Computed values

Crystal	Symmetry	Theory	Lattice constant a [Å]	Lattice constant c [Å]	Density [g/cm³]	Mean distance to the nearest neighbour [Å]
Al6 As5 Ga1 P2	R3m	r²SCAN	3.972	68.13	3.575	2.418